Simulation summary

## monoclinic HfO₂, complex formed by a substitutional Ba impurity at the Hf site and a substitutional W impurity at the Hf site (BaHf–WHf), charge -2, spin 1, about C1 symmetry, nucleus: W with 7 O at 1.94 to 2.27 Å, part of the defect and with the most spin
r²SCAN on HSE06 geometries results
remark: transition-metal guests' couplings missed their lab check; the orbital term is left out, and may be large; the isotropic part lacks core polarization; in a test radical the isotropic part was over 25% off the all-electron value
axial hyperfine parameter b for ¹⁸³W (with A∥ = a + 2b): -7.81 MHz